First-principles data

BeCdSi2P4 [I-4], at 4 GPa; PBE; calculated band gap Eg: 1.28 eV